Calculated properties

Task: estimate the DFT-PBE result for cubic zirconium cobalt arsenide ZrCoAs in F-43m.
Answer: C44 77.06 GPa, Poisson's ratio from the Hill-averaged bulk and shear moduli 0.273, vL (polycrystal) 5.901 km s⁻¹, vt (polycrystal) 3.300 km s⁻¹ and Debye temperature ΘD from the average sound velocity 428.7 K

Q: What does MACE-MPA-0 (machine-learned potential) give for tetragonal potassium lanthanum molybdenum oxide KLaMoO4 in P4/nmm?
A: The C44 is 33.60 GPa, the Poisson's ratio from the Hill-averaged bulk and shear moduli is 0.306, the vL (polycrystal) is 4.955 km s⁻¹, the vt (polycrystal) is 2.618 km s⁻¹ and the Debye temperature ΘD from the average sound velocity is 347.1 K.

Q: What does DFT-PBE give for BaMg2PAs in P4mm?
A: The C44 is -2.49 GPa.

Q: What does DFT (r2SCAN) give for rock-salt HfN in Fm-3m?
A: The C44 is 127.2 GPa, the Poisson's ratio from the Hill-averaged bulk and shear moduli is 0.259, the vL (polycrystal) is 6.092 km s⁻¹, the vt (polycrystal) is 3.477 km s⁻¹ and the Debye temperature ΘD from the average sound velocity is 510.0 K.
Experimentally, it has a C44 of 150 GPa (rock salt), a Poisson's ratio of 0.25 (cubic) and a Debye temperature of 291 K (NaCl type, 298 K, diffraction, X-ray Debye-Waller factors).

Task: estimate the DFT-PBEsol result for L12 TiPt3 in Pm-3m (on the lattice of VPt3).
Answer: C44 172.4 GPa, Poisson's ratio from the Hill-averaged bulk and shear moduli 0.303, vL (polycrystal) 5.151 km s⁻¹, vt (polycrystal) 2.737 km s⁻¹ and Debye temperature ΘD from the average sound velocity 373.7 K

Q: What does PET-OMat-S (machine-learned potential) give for rhombohedral ruthenium nickel germanide RuNiGe4 in R-3m?
A: The C44 is 25.13 GPa.

Task: estimate the PET-OMAD-S (machine-learned potential) result for rhombohedral ordered MgZr0.5Ti0.5S3 in R3.
Answer: C44 31.60 GPa, Poisson's ratio from the Hill-averaged bulk and shear moduli 0.320, vL (polycrystal) 6.004 km s⁻¹, vt (polycrystal) 3.088 km s⁻¹ and Debye temperature ΘD from the average sound velocity 381.5 K

Task: estimate the PET-OMAD-S (machine-learned potential) result for trigonal lanthanum yttrium sulfide LaYS3 in P3m1.
Answer: C44 37.81 GPa